DFT results

orthorhombic GeMn2Sc2Si (Pmn21, #31); PBEsol+DMFT (remark: not the ground state); largest lasting moment of a d shell in the paramagnet 3.094 μB; largest instantaneous moment of a d shell 3.360 μB
orthorhombic Al8CuPtRh2 (C222, #21), neutral antisite aluminum on the copper sublattice (Al_Cu), 48 atoms per supercell, pure elements as reference; hybrid DFT (HSE06) (remark: doubtful: it includes the strain energy of another functional's geometry); formation energy 0.69 eV
hexagonal In3Ir2Mg3Rh (P-62m, #189), (10-10)-oriented surface, d_slab = 13.2 Å; SevenNet-0 (machine-learned potential); surface energy 1.06 J/m2
Au4In3Pd2, (001)-oriented film, ~8 Å thick, indexed on the ordered crystal's axes, outermost In replaced by Sn; DFT-PBEsol; work function 4.67 eV
Ag2PbSnCl6 (R3); hybrid DFT (HSE06); computed widest gap near the Fermi level 4.037 eV; computed gap between filled and empty levels 4.037 eV
monoclinic ordered InAs0.4Sb0.6 (C2/m, #12), neutral antisite antimony on the indium sublattice (Sb_In) (site 1 of 3), 30 atoms per supercell, pure elements as reference; optPBE-vdW (remark: doubtful: it includes the strain energy of another functional's geometry); formation energy 0.24 eV
orthorhombic As2CaCu2F2Pb (Imma, #74); DFT-PBEsol; volume 17.1 Å³/atom
rhombohedral AlBN2 (R3m, #160); DFT (r2SCAN); volume 8.2 Å³/atom